First-principles data

With harmonic transition-state theory on r²SCAN+rVV10//rev-vdW-DF2, we obtain for the reaction Ni(CH2CCH2)(Cp)* → Ni(Cp)* + CH2CCH2* on Si-terminated NiSi2(111) (remark: the same calculation in rev-vdW-DF2 missed its lab check on barriers; the barrier may be far too high, as the path may not begin at the reactant's lowest pose) a base-10 logarithm of the forward reaction rate constant in s⁻¹ at 200 °C of 7.4, a base-10 logarithm of the forward reaction rate constant in s⁻¹ at 300 °C of 8.4, a base-10 logarithm of the forward reaction rate constant in s⁻¹ at 400 °C of 9.2 and a base-10 logarithm of the per-site reverse rate constant in s⁻¹ at 300 °C and unit coverages of 2.1.
With LAK on r²SCAN geometries, we obtain for a Zn atom (bonded to 5 O; 2.67 Å from the defect) at interstitial H (charge -1; as H on metal; nearest metals Zn at 1.7 Å, Zn at 1.7 Å, Zn at 2.5 Å, Zn at 2.7 Å and Zn at 2.8 Å) in a-InZnO (In:Zn = 1:3) (remark: such values missed their lab check; a learned potential made the glass; usually not the lowest form at this charge) a ⁶⁷Zn quadrupole coupling C_Q (eQV_zz/h) of -12.9 MHz.
With r²SCAN, we obtain for O-deficient Y-doped monoclinic ZrO2 (P21/c), 6.25% of cations replaced by Y, 1.56% of O sites vacant to balance the dopant and 3.12% more vacant and uncompensated (0 GPa, Zr30Y2O61 quasirandom supercell, single configuration) (remark: not checked against measurements) a mean static relative permittivity at constant strain of 19.8, a ⟨ε∞⟩ of 5.16, a smallest principal value of εr^S (static) of 16.8, an intermediate principal static κ at fixed strain of 20.3 and a maximum principal value of the clamped static dielectric tensor (constant strain) of 22.4.
Calculations on the reaction MoCl5 → MoCl4* + Cl* at a full inhibitor layer of acetic acid (bound by AcOH + OH* → C2H3O2* + H2O; 5.4 per nm²), less one molecule per cell, on amorphous Al2O3 with 7.2×10¹⁴ OH/cm² (surface cell area 1.11 nm², p = 10 Pa) with transition-state theory on r²SCAN+rVV10 (remark: not checked against measurements; a structure isn't fully relaxed; from a constrained structure, not a true saddle; one patch of a glass that a learned potential made; the product can fall back, so it assumes a further step that takes 1 s; the reference layer relaxed to a lower form; the slab has a lower form; with estimated vibrations) yield a log10(r_net / s⁻¹) per site at 250 °C, competing reactions neglected of -28.0, a log10(r_net / s⁻¹) per site at 400 °C, competing reactions neglected of -24.8 and a log10(r_net / s⁻¹) per site at 550 °C, competing reactions neglected of -22.8.
With DD-r²SCAN + one-dimensional multiphonon theory with HSE06 coupling, we obtain for a Be(C) center in 4H-SiC (#186) (at a cubic (k) C lattice site, total spin moment 1 μB in the +3 charge state and 0 μB in the +2 charge state) (remark: it has rearranged away from the named sites; a lower electronic state was found; the repulsion is overstated; such values missed their lab check badly, and real capture can be far faster) a hole-capture cross section of the +2 charge state at room temperature, direct multiphonon process of 9.8e-20 cm².
Calculations on the aqueous Si(OH)3-CH2SiH3 + H3O⁺ acid hydrolysis reaction (Si–C cleavage, cluster model of SiC or SiCO) (adduct-free direct pathway, 1 M etchant, 4 added explicit waters) with ωB97M-V/SMD//B3LYP-D4 (remark: this method missed its lab check; probably too high, as the hydronium must stay beside the bond) yield a gas-phase electronic contribution to ΔG‡ at 25 °C of 36.5 kJ mol⁻¹, a solvation part of ΔG_act (continuum model, T = 25 °C) of 63.4 kJ mol⁻¹, a ZPE correction to the activation free energy at 25 °C of 2.8 kJ mol⁻¹, a thermal contribution to the activation enthalpy (excluding zero-point energy) at 25 °C of -3.9 kJ mol⁻¹ and an entropic contribution (−TΔS‡) to the Gibbs free energy of activation at 25 °C of 61.9 kJ mol⁻¹.
With HISS, we obtain for an N vacancy near the interface of Al2O3 on GaN(0001) (6.1 Å into the GaN from interface 2, the N face, (000-1), of GaN against Al2O3, at a site bonded to 4 Ga) (remark: one site in one model; not converged with the cell's size; the same calculation in HSE06 missed its lab check) an effective Hubbard correlation energy U of the defect at charge +2 of -0.10 eV.
Calculations on the reaction NbCl3(g) + e⁻ → NbCl2⁺(g) + Cl(g) + 2e⁻ with r²SCAN-D4//ωB97X-D3(BJ) (remark: not checked against measurements) yield a thermochemical reaction threshold ΔE(0 K) of 12.39 eV.
With LDA on rescaled PBEsol geometries, we obtain for the (2 -1 1) surface of RuAl (Pm-3m) (unreconstructed, vicinal to Al-ended (100), lowest-energy edge termination in PBEsol at midway chemical potentials, whose least coordinated atom is Al with 6 neighbours, stoichiometric) (remark: not checked against measurements) a work function φ of 4.42 eV.
Calculations on the reaction CHC(a) → C2(a) + H(a) on Al-terminated γ-TiAl(110) with RPBE//rev-vdW-DF2 (remark: not checked against measurements) yield a reaction energy E_rxn, non-interacting separate adsorbates of 0.36 eV.
With r²SCAN + T-matrix and Boltzmann transport, we obtain for Te on Sb's site in AlSb (F-43m) (charge +1, no free-carrier scattering, 1e20 defects/cm³) (remark: this method missed its lab check on dopants that give free carriers; the defect's scattering is probably a little low) a κ_lat(200 K) of 83.7 W/m·K, a κ_lat(400 K) of 38.7 W/m·K and a κ_lat(600 K) of 23.7 W/m·K.
With LAK on r²SCAN geometries, we obtain for the non-dissociated screw dislocation in InAs (#216) (Burgers vector 1/2⟨110⟩, line along ⟨110⟩, core structure: glide set, reconstructed with a double period, dipole array with cores 21 Å apart) (remark: the same calculation in r2SCAN missed its lab check; the lowest core is split in two, so its energy depends on the cell) a relative core energy ΔE_core (vs the r2SCAN ground-state core) of 0.009 eV/Å.
Calculations on the GaHI⁻ + I dissociation channel of electron attachment to an isolated GaHI2 molecule with CCSD(T)//ωB97X-D3(BJ) (remark: not checked against measurements) yield a thermochemical reaction threshold ΔE(0 K) of 0.79 eV.
Calculations on an In atom (bonded to 5 O; 3.24 Å from the defect) at interstitial H (charge -1; as a hydroxyl; nearest metals Ga at 2.3 Å, In at 2.8 Å, In at 2.9 Å, In at 3.2 Å and In at 3.3 Å) in non-crystalline InGaZnO4 with r²SCAN (remark: such values missed their lab check, which had only other elements; a learned potential made the glass; it may ionize in a larger cell; metals trap two of the electrons, and in HSE06 such forms are almost never as stable as charge +1) yield a quadrupole coupling constant C_Q of ¹¹⁵In of 151 MHz and a quadrupolar asymmetry of 0.85.
Calculations on the gas-phase dissociative ionization e⁻ + IrF2Cl → IrFCl + F⁺ + 2 e⁻ with ωB97M-V//ωB97X-D3(BJ) (remark: not checked against measurements) yield a thermochemical reaction threshold ΔE(0 K) of 20.69 eV.
With r²SCAN+rVV10, we obtain for the reaction PH3(g) + H* → PH2* + H2(g) (exchange with a surface group; the two bonds swap partners) at a surface Si atom on H-terminated Si(111) (1.15 nm² surface cell) (remark: not checked against measurements) an adsorption energy before reaction (negative if bound) of -0.11 eV, a ΔE_rxn from the separated reactants to the separated products of -0.30 eV, a pre-desorption reaction energy, from separated reactants to adsorbed products of -0.33 eV and an energy required to desorb the gaseous product of 0.02 eV.